When scandium orthoaluminate [No. 161] is calculated with SevenNet-0 (machine-learned potential), the frequency of the lowest Γ-point optical mode (negative values denote imaginary frequencies) is 227.3 cm^-1.
When Sn2GeSe6 [C2/m] is calculated with SevenNet-0+D3(BJ) (machine-learned potential), the frequency of the lowest Γ-point optical mode (negative values denote imaginary frequencies) is 36.30 cm^-1.
We ran PBEsol on Mg2SnS3 [Immm] and found that its frequency of the lowest Γ-point optical mode (negative values denote imaginary frequencies) is 91.76 cm^-1.
We ran PBE on ScNbB2 [Pmn21] and found that its frequency of the lowest Γ-point optical mode (negative values denote imaginary frequencies) is 167.9 cm^-1.